Al1 Ca2 Ir1 (R3m), wavelength: 633, thickness: 10 | r²SCAN | CIELAB chroma 11 | solar absorptance of a flat surface 41 % | light transmittance τ$_v$ for a 10-nm-thick layer 33 % | width of the photon-energy range with indefinite permittivity 0.00 eV
Ac2SiO4Se (Pbcm) | HSE06 | computed energy band gap 3.75 eV
Ca1 Na1 P1 (P$\bar{6}$2m) | HSE06 | computed energy band gap 2.06 eV
BaAg2CuTe3 (C2/m) | r²SCAN | calculated density 6.87 g cm⁻³ | energy above the convex hull of competing phases 68 meV/atom | energy of cohesion 3.26 eV/atom | density of states at the Fermi energy 0.07 per eV per atom